DFT results

When Ba$_4$Te$_3$Se in Pm-3m is calculated with r²SCAN+D3(BJ) (remark: without LO-TO splitting), the ω$_{max}$(Γ) is 115 cm-1.